Computed values

With DD-PBE0 on HSE06 geometries, we obtain for a V_{O}-Mg_{Hf} pair in ferroelectric orthorhombic HfO2 (charge -1, spin 1/2, on the O site with 3 Hf at a mean 2.10 Å, about C1 symmetry, nucleus: Hf with 7 O at 2.04 to 2.27 Å, 3.52 Å from the atom with the most spin) (remark: hardly checked against measurements for such a metal; the electron may be partly the host's own; the orbital term is left out, and may be large; the isotropic part lacks core polarization) a ¹⁷⁷Hf isotropic hyperfine parameter a_iso of 22.5 MHz and a ¹⁷⁷Hf anisotropic hyperfine parameter b (A∥ = a + 2b) of 0.59 MHz.